Simulation summary

third transition state in the aqueous cleavage of the Si-O bond of Si(OSiH3)(OH)F-OSiH3 (a cluster model of SiO2) by HF with H3PO4, 3 further explicit waters, etchant at 1 mol/L, its parts already together, associative path; at this point: Si-O breaks by B3LYP-D4/C-PCM → length of the Si–O bond to the leaving group 2.222 angstrom, abs(ν_imag) 149 cm⁻¹
first transition state in the aqueous cleavage of the Si-O bond of Si(NH2)2(OH)-OSiH3 (a cluster model of silicon oxynitride) by F⁻ with NH4⁺, 3 further explicit waters, etchant at 1 mol/L, its parts already together, associative path; at this point: Si-O forms and H transfer by B3LYP-D4/C-PCM → length of the Si–O bond to the leaving group 1.621 angstrom, abs(ν_imag) 60 cm⁻¹, length of the forming Si–O bond 2.966 angstrom, angle between the forming bond and the leaving-group bond 79 degrees
intermediate in the aqueous cleavage of the Si-O bond of Si(OH)3-OC2H5 (a cluster model of deposited SiO2) by H3PO4, 3 further explicit waters, etchant at 1 mol/L, associative path; at this point: adduct by B3LYP-D4/C-PCM → length of the Si–O bond to the leaving group 1.984 angstrom
fourth transition state in the aqueous cleavage of the Si-O bond of Si(OSiH3)F2-OSiH3 (a cluster model of SiO2) by acid hydrolysis with H3O⁺, 1 further explicit water, etchant at 1 mol/L, associative path; at this point: Si-O breaks by B3LYP-D4/C-PCM → length of the Si–O bond to the leaving group 2.223 angstrom, abs(ν_imag) 143 cm⁻¹
TS2 for aqueous Si–O hydrolysis of SiH2(GeH3)-OH (SiGe cluster model) by H2O, 3 further explicit waters, in pure water, associative path; at this point: Si-O breaks and 2 H transfers by B3LYP-D4/C-PCM → length of the Si–O bond to the leaving group 1.861 angstrom, abs(ν_imag) 313 cm⁻¹
first transition state in the aqueous cleavage of the Si-O bond of Si(OH)3-OAs(OH)2 (a cluster model of arsenic-doped oxide) by HO2⁻ (keeping its O-O bond), 3 further explicit waters, etchant at 1 mol/L, associative path; at this point: Si-O forms by B3LYP-D4/C-PCM → length of the Si–O bond to the leaving group 1.656 angstrom, abs(ν_imag) 181 cm⁻¹, length of the forming Si–O bond 2.292 angstrom, angle between the forming bond and the leaving-group bond 87 degrees
second transition state in the aqueous cleavage of the Si-O bond of Si(OH)2-O in the ring Si(OH)2O(SiH2O)2 (a cluster model of strained SiO2) by water (helped by NH3), 3 further explicit waters, etchant at 1 mol/L, associative path; at this point: Si-O breaks by B3LYP-D4/C-PCM → length of the Si–O bond to the leaving group 2.243 angstrom, abs(ν_imag) 194 cm⁻¹
first intermediate in the aqueous cleavage of the Si-O bond of Si(CH3)(OH)2-OSi(OH)3 (a cluster model of a low-k organosilicate) by HF2⁻ with NH4⁺, 3 further explicit waters, etchant at 1 mol/L, its parts already together, associative path; at this point: adduct by B3LYP-D4/C-PCM → length of the Si–O bond to the leaving group 1.654 angstrom, silicon–fluorine distance in the new bond 1.738 angstrom, angle between the newly formed bond and the leaving-group bond 93 degrees